Computed values

CaTe(0001) slab in #194; r²SCAN+rVV10; ionization energy: 5.3 eV
CuPt-ordered InGaAs2 in R3m, (11-20) surface; r²SCAN+rVV10; ionization energy: 5.1 eV